Within rev-vdW-DF2//r²SCAN+rVV10, the removal of one surface atom as SiBr(g) on 4H-SiC(0001), with one H on each top Si atom, after replacing 9.2 H per nm² by Br (0.98 nm² cell) (remark: not checked against measurements; a rebuilt layer, which a real surface needn't reach; an upper bound; on the hexagonally stacked one of this polytype's two terraces) is found to have an E_removal (easiest site found, any ligands from the surface) of 6.63 eV.
The removal of one surface atom as W(g) on initially bare W(110), after adsorbing 4.7 Br per nm² (0.85 nm² cell) was studied in RPBE//r²SCAN+rVV10 (remark: not checked against measurements; an upper bound), where its E_removal (easiest site found, any ligands from the surface) equals 8.75 eV.
The removal of one surface atom as GaF3(g) on F-substituted GaN(0001) (1.0 N per nm² → 3 F each, F/Ga_top = 3/4) (surface area of 1.05 nm² per cell) was studied in RPBE//r²SCAN+rVV10 (remark: not checked against measurements; a rebuilt layer, which a real surface needn't reach; an upper bound; the polar slab has an unscreened field), where its E_removal (easiest site found, any ligands from the surface) equals 3.01 eV.
Within HSE06//r²SCAN+rVV10, the removal of one surface atom as H2O(g) on rearranged form of fluorinated hexagonal La2O3(0001), with F, after adsorbing 5.0 HF per nm² (surface area of 1.20 nm² per cell) (remark: not checked against measurements; a rebuilt layer, which a real surface needn't reach; an upper bound) is found to have an E_removal (easiest site found, any ligands from the surface) of 1.24 eV.
The removal of one surface atom as SiBr4(g) on initially bare CoSi2(111), ending in a Si-Co-Si trilayer, after adsorbing 16.4 Br per nm² (1.10 nm² cell) was studied in rev-vdW-DF2//r²SCAN+rVV10 (remark: not checked against measurements; a rebuilt layer, which a real surface needn't reach; an upper bound; r2SCAN+rVV10's magnetism here may be an artefact), where its E_removal (easiest site found, any ligands from the surface) equals 0.50 eV.
The removal of one surface atom as GeF(g) on Ge(100)-(2×1), with one Cl on each dimer atom, after replacing 0.8 Cl per nm² by F (1.28 nm² cell) was studied in HSE06//r²SCAN+rVV10 (remark: not checked against measurements; an upper bound), where its E_removal (easiest site found, any ligands from the surface) equals 4.47 eV.
The removal of one surface atom as AsBr3(g) on initially bare GaAs(110), after adsorbing 5.9 Br per nm² (1.35 nm² cell) was studied in r²SCAN+rVV10 (remark: not checked against measurements; a rebuilt layer, which a real surface needn't reach; an upper bound), where its E_removal (easiest site found, any ligands from the surface) equals 4.33 eV.
Within rev-vdW-DF2//r²SCAN+rVV10, the removal of one surface atom as SiCl2(g) on initially clean Si(111)-(2×2) adatom–rest-atom surface after adsorption of 15.6 Cl atoms per nm² (surface area of 1.53 nm² per cell) (remark: not checked against measurements; a rebuilt layer, which a real surface needn't reach; an upper bound) is found to have an E_removal (easiest site found, any ligands from the surface) of 1.35 eV.
The removal of one surface atom as AuF4(g) on initially clean Au(100) after adsorption of 17.8 F atoms per nm² (surface area of 1.34 nm² per cell) was studied in r²SCAN+rVV10 (remark: not checked against measurements; a rebuilt layer, which a real surface needn't reach; an upper bound), where its E_removal (easiest site found, any ligands from the surface) equals 2.51 eV.
The removal of one surface atom as H2O(g) on restructured clean m-ZrO2(001) after adsorption of 2.8 HCl molecules per nm² (surface area of 1.07 nm² per cell) was studied in RPBE//r²SCAN+rVV10 (remark: not checked against measurements; a rebuilt layer, which a real surface needn't reach; an upper bound), where its E_removal (easiest site found, any ligands from the surface) equals 1.13 eV.
The removal of one surface atom as ZrO2(g) on initially bare ZrN(100), after replacing 7.2 N per nm² by 2 O each (0.84 nm² cell) was studied in r²SCAN+rVV10 (remark: not checked against measurements; a rebuilt layer, which a real surface needn't reach; an upper bound), where its E_removal (easiest site found, any ligands from the surface) equals 8.40 eV.
Within rev-vdW-DF2//r²SCAN+rVV10, the removal of one surface atom as H2O(g) on hydroxylated α-Al2O3(1-102), with 4.1 terminal OH and 4.1 bridging OH per nm², after adsorbing 6.6 HF per nm² (surface area of 1.22 nm² per cell) (remark: not checked against measurements; a rebuilt layer, which a real surface needn't reach; an upper bound; the starting surface has a lower form) is found to have an E_removal (easiest site found, any ligands from the surface) of 0.71 eV.